Simulation summary

Within r2SCAN+rVV10, atomic N adsorbed on fluorinated β-Ga2O3(010), with 2.9 terminal F and 8.7 bridging F per nm² (adsorbate surface density 0.73 × 10¹⁸ m⁻²) (remark: the surface is metastable, as it has a lower form; a bond of the surface opens) is found to have a shortest bond from adsorbate N to surface Ga of 1.90 Å and a shortest bond from adsorbate N to surface O of 1.35 Å.
Within r2SCAN+rVV10, HNMe2 adsorbed on bare GaN(10-10) (not dissociated, surface concentration 1.01E14 cm-2) is found to have a shortest bond from adsorbate N to surface Ga of 2.05 Å, a shortest hydrogen bond (N-H···N, from the adsorbate's H to the acceptor) of 1.92 Å, a largest change in N-H bond length on adsorption of 0.031 Å, a largest change in C-N bond length on adsorption of 0.020 Å and a largest change in C-H bond length on adsorption of -0.012 Å.